Calculations on a PF<sub>3</sub> adsorbate layer on Si-terminated PtSi(011), indexed with b < a < c (supercell area of 1.58 nm²) with rev-vdW-DF2 (remark: lies above a mixture of thinner and denser layers in rev-vdW-DF2) yield a work function at an adsorbate density of 1.3 nm⁻² of 4.58 eV, a mean Bader charge per adsorbate at 1.3 per nm² of -0.18 e, a work function at an adsorbate density of 1.9 nm⁻² of 4.41 eV, a mean Bader charge per adsorbate at 1.9 per nm² of -0.20 e, a work function at an adsorbate density of 2.5 nm⁻² of 4.85 eV and a mean Bader charge per adsorbate at 2.5 per nm² of -0.14 e. Calculations on the gas-phase dissociative ionization e⁻ + MoO2Cl(NEtMe) → MoOCl(NEtMe)⁺ + O + 2 e⁻ with PBE0-D3(BJ)//ωB97X-D3(BJ) (remark: not checked against measurements) yield an E<sub>th</sub> (thermochemical, 0 K) of 13.63 eV. Calculations on the first reaction intermediate formed when HCl breaks the Ga-Sb bond of GaCl<sub>2</sub>(H<sub>2</sub>O)-SbH<sub>2</sub> (a model cluster for GaSb) in water (3 further explicit waters, etchant at 1 mol/L, its parts already together, a path on which the metal first binds the new group; at this point: with the bond whole and a new group other than water on the metal) with B3LYP-D4/C-PCM yield an internuclear distance of the scissile Ga–Sb bond to the leaving group of 2.635 Å. With r²SCAN+rVV10, we obtain for a free-standing (111) film of 8 cation layers cut from cubic P-43m HfO2 (bare, held to its symmetry) (remark: not checked against measurements) an energy of the parent bulk crystal relative to the bulk monoclinic (P21/c) phase of 152.1 meV per cation. Calculations on breakdown of Co(CO)<sub>3</sub>(NO) already adsorbed on Al/Co-terminated CoAl(110) into Co(CO)<sub>3</sub>* and NO* with r²SCAN+rVV10//rev-vdW-DF2 (remark: this method puts whole depositions too far uphill; the slab's lower magnetic state isn't used) yield a reaction energy for separately adsorbed reactants and products of -0.86 eV. With PBE0-D3(BJ)//ωB97X-D3(BJ), we obtain for gaseous BH(OtBu) (name: (tert-butoxo)hydridoboron) (remark: not checked against measurements) a vertical IE of 7.55 eV, an adiabatic ionisation energy of 5.90 eV, an adiabatic EA of -0.09 eV and an anion VDE of 0.23 eV. With r²SCAN on r²SCAN+rVV10 geometries, we obtain for a surface Si atom (bonded to F and 3 N; 1.3 Å below the surface's top heavy atom; one of 9 alike) of β-Si3N4(0001) with 6.0 F and 6.0 NH per nm² a Bader charge on Si in the ground state of 3.14 e and a q<sub>Bader</sub>(Si) with the core hole (hole charge included) of 3.22 e. Calculations on a Zn atom (bonded to 4 O; 2.37 Å from the defect) at interstitial H (charge -1; as a hydroxyl; nearest metals Zn at 2.4 Å, Zn at 2.5 Å, In at 2.7 Å, In at 2.7 Å and In at 3.5 Å) in amorphous In-Zn-O with In:Zn = 5:1 with HSE06 on r²SCAN geometries (remark: such values missed their lab check; a learned potential made the glass; it may ionize in a larger cell; metals trap two of the electrons, and in HSE06 such forms are almost never as stable as charge +1; includes a lasting rearrangement of the glass) yield a zinc-67 quadrupolar coupling C_Q of -15.6 MHz. With r²SCAN-D4//PBE0-D3(BJ), we obtain for the gas-phase reaction TaF5 → TaF4 + F a ΔH<sub>diss</sub>(298 K) of the bond of 585.2 kJ/mol. With HISS, we obtain for an Au atom occupying a Ga lattice site (Au<sub>Ga</sub>) in cubic gallium(III) phosphide (spin magnetic moments of 1 and 0 μB in charge states -1 and -2, respectively) (remark: this method missed its lab check) a charge-state transition level (-/2-) referenced to the VBM of 1.18 eV and a charge-state transition level (-/2-) under the CBM of 1.36 eV. Calculations on the reaction Si-N + HF → Si-F + H-N of one molecule with one Si-N bond in silicon-rich a-SiN:H ([H] = 13 at.%, cell composition Si<sub>52</sub>N<sub>56</sub>H<sub>16</sub>) (at one 1.79 Å bond picked for a low product, with the attacked Si bonded to 3 N and 1 Si, and the leaving N to 3 Si at angles of 111° and 128° to the bond, with the molecule beside it, before it reacts) with r²SCAN+rVV10 (remark: the glass is a bond-switching model) yield an interatomic distance from the attacked Si center to the leaving-group N of 1.84 Å, a distance of the molecule's fluorine atom from the attacked silicon atom of 2.96 Å, an interatomic distance between the reacting molecule's F and the migrating H of 0.98 Å and a separation between the departing nitrogen and the hydrogen being transferred of 1.62 Å. With r²SCAN+rVV10, we obtain for the band of the bend of OH bonded to two Al and Hf (mixed with the rock of CH3 bonded to O; the highest in wavenumber of 3 such; one mode per cell) at the reacting site after the step O-H* + Hf(MeCp)2Me(OMe) → O-Hf(MeCp)2(OMe)* + CH4 on hydroxylated alpha-Al<sub>2</sub>O<sub>3</sub> (0001) carrying 15.3 × 10¹⁴ bridging OH/cm² (1.4 nm² surface cell) (remark: such values missed their lab check in r2SCAN+rVV10; the product may have lower forms) a vibrational frequency in the harmonic approximation of 1154 cm-1. Calculations on the aqueous deprotonation reaction [Co(HSO<sub>4</sub>)(H<sub>2</sub>O)<sub>5</sub>]⁺ → [Co(SO<sub>4</sub>)(H<sub>2</sub>O)<sub>5</sub>] + H⁺ (ligand, in any protonation state: sulfate) with PBE0-D3(BJ)/SMD//B3LYP-D4 with 12 explicit outer waters (remark: the same calculation in ωB97M-V/SMD missed its lab check; the method's mean absolute error on like measurements is 2.2 log units) yield a −log₁₀ K<sub>a</sub> (T = 25 °C) of -2.7. Calculations on interstitial H near the interface of amorphous Al2O3 on bixbyite In2O3(001) (4.9 Å into the amorphous Al2O3 from interface 2, bonded to 1 O at charge +1, bonded to 2 Al at charge -1) with HSE06 (remark: one site in one model; shallow levels aren't counted) yield a stable charge state across the band gap of bixbyite In<sub>2</sub>O<sub>3</sub> of 1 e. Calculations on the reaction NO* → N* + O* on Al-terminated RuAl(100) with optB88-vdW//rev-vdW-DF2 (remark: not checked against measurements) yield a reaction energy for separately adsorbed reactants and products of -1.89 eV. Calculations on hexafluorobutadiene adsorbed on TiN(111), with a full layer of O in the places of the next N (coverage 1.08 per nm², intact) with r²SCAN+rVV10 (remark: an idealized termination) yield a Bader charge on the adsorbate (net, positive for electron loss) of 0.02 e and a work function change upon adsorption of -0.14 eV. With r²SCAN, we obtain for H interstitial in an amorphous In-Zn mixed oxide (In:Zn = 1:3 by moles of metal) (153-atom cell, configuration 1) (remark: a learned potential made the glass; not checked against measurements; the RPA puts such levels lower in energy; the trap may ionise in a larger cell) a depth of the thermodynamic transition level ε(+1/-1) below the CBM, using the most stable site for each charge of -0.73 eV. Calculations on InGaZnO4 (R3m) with Al on 25% of the Zn sites (3.1×10²¹ cm⁻³) (crystal with Ga and Zn in separate layers, periodic array of neutral dopants, at the undoped r2SCAN lattice, no spin-orbit coupling) with HSE06 on r²SCAN geometries (remark: this method missed its lab check) yield a computed band-gap change ΔE<sub>g</sub> for jellium electron doping of the pure host to the same carrier concentration of -0.244 eV, an increase in the optical gap ΔE<sub>g</sub>,opt (undoped host, equal electron density in jellium) of 1.878 eV, an electron optical effective mass (undoped host, same electron concentration, jellium background) of 0.610 m_e and an unscreened ω<sub>p</sub> of the jellium-compensated pristine host at equal electron concentration of 2.63 eV. Calculations on C15 CaPd<sub>2</sub> (Fd-3m) (crystal structure from r2SCAN) with HSE06 + Boltzmann transport with a constant mean free path (remark: the same calculation in r2SCAN missed its lab check) yield an initial slope dρ_H/dB of the ordinary Hall resistivity at 295 K (negative if electron-like) of -10.1 ×10⁻¹⁰ m³/C. With scalar-relativistic LDA, we obtain for an isolated neutral Be–V atom pair (lowest-energy state found, with respect to the isolated atoms) (remark: not checked against measurements) an interatomic potential at 0.3 Å of 882.9 eV, an interatomic potential at 0.35 Å of 604.3 eV, an interatomic potential at 0.4 Å of 429.2 eV, an interatomic potential at 0.45 Å of 315.4 eV, an interatomic potential at 0.5 Å of 238.1 eV and an interatomic potential at 0.6 Å of 141.3 eV. With r²SCAN ΔSCF, we obtain for an In atom (with a share of the trapped electrons; neighbours O at 2.08, 2.12 and 2.30 Å; nearest metal Zn at 2.50 Å; 2.98 Å from the defect) at an O vacancy holding one H (charge -1; as H on metal; the missing O was bonded to 1 In and 3 Zn; nearest metals Zn at 1.7 Å, Zn at 1.9 Å, Zn at 2.6 Å, In at 3.1 Å and Ga at 3.3 Å) in glassy InGaZnO<sub>4</sub> (remark: not checked against measurements; a learned potential made the glass; metals trap two of the electrons, and in HSE06 such forms are almost never as stable as charge +1; without the cell's charged background, about 0.2 eV higher per unit of positive charge) an In 3d core-level binding energy shift relative to the In average in the defect-free film of -0.13 eV. With r²SCAN, we obtain for a vacancy–Al defect pair (V<sub>N</sub>–Al<sub>Si</sub>) in sinoite (disilicon dinitride oxide) (charge state 0) (remark: such values missed their lab check) an initial-state chemical shift of the oxygen 1s binding energy for one atom 2.0 Å from the centre of the defect, referenced to the perfect lattice of -0.53 eV, an initial-state chemical shift of the N 1s binding energy with respect to the defect-free host, averaged over 2 atoms located 2.2 Å from the center of the defect of -0.49 eV, an initial-state chemical shift of the silicon 2p binding energy for one atom 2.2 Å from the centre of the defect, referenced to the perfect lattice of 0.46 eV, an initial-state chemical shift of the silicon 2p binding energy for one atom 2.4 Å from the centre of the defect, referenced to the perfect lattice of 0.52 eV, an initial-state chemical shift of the nitrogen 1s binding energy for one atom 2.8 Å from the centre of the defect, referenced to the perfect lattice of 0.24 eV and an initial-state chemical shift of the Si 2p binding energy with respect to the defect-free host, averaged over 2 atoms located 3.0 Å from the center of the defect of -0.21 eV. With r²SCAN+rVV10, we obtain for a slab model of the tetragonal Hf<sub>0.5</sub>Zr<sub>0.5</sub>O<sub>2</sub> (110) surface (P42/nmc, free-standing, 6 cation layers) (hkl for a 3.6 × 3.6 × 5.2 Å cell, Hf/Zr planes alternating, 2 × (O → NH) per face per 26 Å²) (remark: not checked against measurements; it may have no barrier to the lower form; only metastable) an in-plane cation–anion polar displacement magnitude δ<sub>∥</sub> at the film center of 0.073 Å and a magnitude of the out-of-plane cation–anion polar displacement at the film center of 0.000 Å. With one-shot HSE06 on r²SCAN+rVV10 orbitals and geometries, we obtain for a free-standing (-111) slab of monoclinic (P21/c) ZrO<sub>2</sub> with 5 cation layers (with 2 NH in place of 2 O per face in a 44 Å² surface unit cell) (remark: not checked against measurements; sensitive to the arrangement of H; the k-mesh can miss a band edge) a mean IE of the two faces of 6.21 eV, a mean of the top- and bottom-surface EAs of 1.37 eV and a computed band gap E<sub>g</sub> (counting any surface states) of 4.85 eV.